First-principles data

Formula	Symmetry	Method	Result
BaSrSiO4	P2_1/m	r²SCAN shifted to the HSE06 gap	long-wavelength limit of the optical refractive index n∞ 1.73; high-frequency relative permittivity 2.98; RI at 589 nm 1.75; static electronic birefringence 0.029; birefringence at 589 nm 0.030; Abbe's number 56
PuBrCl	P3m1	r²SCAN+rVV10	magnetisation μ0M 0.82 T; spin polarization at the Fermi level 100 %